{"formula": "pristine RuAl (110) facet", "case": "surface Ru atom (bonded to 6 Al and 4 Ru, and to I of the adsorbate; level with the adsorbate-free surface's top heavy atom; one of 4 alike) beside intact adsorbed TiI4, coverage 1.00 per nm²", "xc": "PBEsol ΔSCF on r2SCAN+rVV10 geometries", "remark": "its lab check passed, but had no case like this; partly dissociated, with a bond stretched by over 18%; at best metastable, as a reacted form is lower", "XPS chemical shift of Ru 3d5/2 from the substrate component [eV]": 0.03}